DFT (r2SCAN) predicts that Hf2TeS3 [P3m1, No. 156] has a density ρ of 6.26 g/cm^3, a decomposition energy (negative if stable) of 34 meV/atom, a cohesive energy E_c of 5.54 eV per atom and a total density of states (TDOS) at E_F of 0.14 per eV per atom. DFT (r2SCAN) gives LuTl2NaF6 [Fm-3m, No. 225] a density ρ of 7.16 g/cm^3, a decomposition energy (negative if stable) of 19 meV/atom and a cohesive energy E_c of 4.57 eV per atom. r²SCAN+rVV10 predicts that TlRbO [C2/m, No. 12] has a density ρ of 6.83 g/cm^3 and a cohesive energy E_c of 3.12 eV per atom. DFT (r2SCAN) gives NbKSe2 [P6_3/mmc, No. 194] a density ρ of 5.25 g/cm^3, a decomposition energy (negative if stable) of 28 meV/atom and a cohesive energy E_c of 4.27 eV per atom. DFT (r2SCAN) predicts that ZnCs2Si [Cmcm, No. 63] has a density ρ of 3.92 g/cm^3, a decomposition energy (negative if stable) of 15 meV/atom and a cohesive energy E_c of 1.96 eV per atom. DFT (r2SCAN) gives Zr2Ag3F14 [C2/m, No. 12] a density ρ of 4.45 g/cm^3 and a cohesive energy E_c of 4.43 eV per atom. r²SCAN+U gives TiVO4 [Pmc21] a density ρ of 4.08 g/cm^3 and a decomposition energy (negative if stable) of 64 meV/atom. DFT (PBE) predicts that Ni2La [P6/mmm, No. 191] has a density ρ of 7.31 g/cm^3, a decomposition energy (negative if stable) of 19 meV/atom, a cohesive energy E_c of 4.90 eV per atom and a total density of states (TDOS) at E_F of 1.35 per eV per atom. DFT (r2SCAN) gives CrAsO4 [P2_1/c, No. 14] a density ρ of 5.55 g/cm^3, a decomposition energy (negative if stable) of -36 meV/atom and a cohesive energy E_c of 4.75 eV per atom. r²SCAN+rVV10 predicts that Li5GeN3 [Pmmn, No. 59] has a density ρ of 3.07 g/cm^3, a decomposition energy (negative if stable) of 20 meV/atom and a cohesive energy E_c of 3.58 eV per atom. As measured, Li5GeN3 (cubic, Ia-3) has a density of 2.98 g/cm³ (X-ray). DFT (r2SCAN) gives ThCaBaO4 [Pmc2_1, No. 26] a density ρ of 6.54 g/cm^3 and a cohesive energy E_c of 6.49 eV per atom. DFT (r2SCAN) predicts that Cu4ScLaSi4 [P4/mmm, No. 123] (NM calculation) has a density ρ of 5.78 g/cm^3, a cohesive energy E_c of 4.76 eV per atom and a total density of states (TDOS) at E_F of 0.24 per eV per atom. DFT (r2SCAN) predicts that InTl5Na2 [I4/mmm, No. 139] has a density ρ of 8.92 g/cm^3, a decomposition energy (negative if stable) of 13 meV/atom, a cohesive energy E_c of 1.97 eV per atom and a total density of states (TDOS) at E_F of 0.48 per eV per atom. DFT (r2SCAN) gives Si3O4F4 [I-42d, No. 122] a density ρ of 0.70 g/cm^3, a decomposition energy (negative if stable) of 29 meV/atom and a cohesive energy E_c of 5.79 eV per atom. DFT (r2SCAN) gives TaC [P6_3/mmc, No. 194] a density ρ of 14.45 g/cm^3, a decomposition energy (negative if stable) of 114 meV/atom, a cohesive energy E_c of 8.36 eV per atom and a total density of states (TDOS) at E_F of 0.30 per eV per atom. Measurements on TaC (cubic, Fm-3m) find a cohesive energy of 8.51 eV per atom (atomization energy from thermochemical data at 298 K). Measurements on TaC (rock salt, Fm-3m) find a density of 14800 kg/m³, or 14.8 g/cm³. DFT (r2SCAN) gives MgRuSi [Pnma] a density ρ of 5.55 g/cm^3, a decomposition energy (negative if stable) of -78 meV/atom, a cohesive energy E_c of 4.74 eV per atom and a total density of states (TDOS) at E_F of 0.36 per eV per atom. r²SCAN+rVV10 predicts that arsenopyrite-type RhSb2 (NM calculation) has a density ρ of 8.75 g/cm^3 and a cohesive energy E_c of 4.32 eV per atom. In experiments on RhSb2 (P21/c), the density is 9 g/cm³ (X-ray). r²SCAN+rVV10 gives Sr17Cs7I39 [P1, No. 1] a density ρ of 4.64 g/cm^3, a decomposition energy (negative if stable) of 24 meV/atom, a cohesive energy E_c of 3.37 eV per atom and a total density of states (TDOS) at E_F of 0.00 per eV per atom. DFT (r2SCAN) predicts that AgMgAs [F-43m, No. 216] has a density ρ of 5.70 g/cm^3, a cohesive energy E_c of 2.74 eV per atom and a total density of states (TDOS) at E_F of 0.05 per eV per atom. DFT (r2SCAN) gives RhOs2Hf3P3 [Amm2, No. 38] a density ρ of 13.66 g/cm^3, a decomposition energy (negative if stable) of 35 meV/atom, a cohesive energy E_c of 6.71 eV per atom and a total density of states (TDOS) at E_F of 0.31 per eV per atom. r²SCAN+U predicts that MgNiSiO4 [Imma] has a density ρ of 4.45 g/cm^3 and a decomposition energy (negative if stable) of 30 meV/atom. DFT (r2SCAN) predicts that Be2IrFe3V2 [Pn-3m, No. 224] has a density ρ of 9.19 g/cm^3, a cohesive energy E_c of 4.95 eV per atom and a total density of states (TDOS) at E_F of 0.54 per eV per atom. r²SCAN+rVV10 gives Mo2KBr7 [Cmcm, No. 63] a density ρ of 4.40 g/cm^3, a decomposition energy (negative if stable) of 27 meV/atom and a cohesive energy E_c of 3.32 eV per atom. DFT (r2SCAN) predicts that GaIn3Zr5 [P6_3/mcm, No. 193] has a density ρ of 7.40 g/cm^3, a decomposition energy (negative if stable) of -9 meV/atom, a cohesive energy E_c of 4.76 eV per atom and a total density of states (TDOS) at E_F of 0.79 per eV per atom.